Computed values

- ZrMnGa5 (P4/mmm), neutral Zr-on-Ga antisite (11-fold site), 28-atom cell: r2SCAN meta-GGA density of states within about 0.4 eV of the Fermi level 0.375 states/eV per atom, spin polarisation near the Fermi level -11.58 %, net spin moment of the cell 8.417 μB, largest spin moment on one atom 2.853 μB